Computed values

trigonal LiNbO3, S_{O} center, 1 out of 24 by hybrid DFT (HSE06) (remark: doubtful: the cell isn't fully relaxed) → calculated largest gap near EF 3.241 eV, calculated energy of the lowest unoccupied state relative to the highest occupied state 3.241 eV; vs experimental value: undoped LiNbO3 (R3c): optical gap 3.68 eV (direct, stoichiometric composition)